{"formula": "barium rhodium gallium arsenide (BaRh2GaAs)", "sg": "#107", "case": "+0.5% biaxial strain in the (100) plane", "xc": "GGA-PBEsol", "near-Fermi-level density of states (DOS, window half-width ≈ 0.2 eV) [states/eV per atom]": 0.300, "elastic strain energy [meV per atom]": 0.369, "average in-plane normal stress (+ tensile, − compressive) [GPa]": 0.589}